Simulation summary

## Mg2PbSnSe4 [Pmm2]
PBEsol results
effective mass of electrons: 0.18 m₀

## Sc₃Cu₂Cd [P4/mmm]
WC results
enthalpy of formation: -0.29 eV per atom

## CsRbZnFeH6 [P3m1]
PBEsol results
stiffness matrix element C33: 159.5 GPa
stiffness matrix element C44: 8.49 GPa
isotropic Poisson ratio (VRH): 0.260
polycrystalline longitudinal elastic wave velocity v_l: 3.506 km s⁻¹
transverse elastic wave velocity in the polycrystal: 1.998 km s⁻¹
elastic Debye temperature θ_D: 271.9 K

## PtCuGaZn [F-43m]
PBEsol results
volume: 13.6 Å³ per atom

## Ca₃Sc₂O₇ [I4/mmm]
MACE-MPA-0 (machine-learned potential) results
remark: without LO-TO splitting
highest-frequency Γ mode without LO–TO splitting: 620 cm-1

## HfMnCoPt [Pmmm], under biaxial strain of -0.5% in the (001) plane
PBEsol results
magnetization M: 0.94 μ_B/atom

## W₂MoSe₄Te₂ [P3m1], +1.5% (0001) biaxial strain, out-of-plane dimension fixed
LDA results
calculated lowest direct bandgap: 0.909 eV

## Cs₂LiYI₆ [Fm3̄m], +2% strain applied along the [110] axis
TASK results
remark: doubtful
effective mass of electrons: 1.26 m₀

## TaO [P4/nmm]
PBEsol results
near-Fermi-level density of states (DOS, window half-width ≈ 0.2 eV): 0.611 states/eV per atom
average v_F: 4.020 10⁵ m/s

## Hf₂TiIrO₈ [C2/m], under biaxial strain of -1.5% in the (001) plane
r2SCAN results
magnetization M: 0.08 μ_B/atom

## MgCdGe [F4̄3m], +1.5% strain applied along the [111] axis
r²SCAN+D3(BJ)-ATM+SOC results
volume: 21.8 Å³ per atom

## Ni₂MnGa [Fm3̄m]
SevenNet-0 (machine-learned potential) results
volume: 12.2 Å³ per atom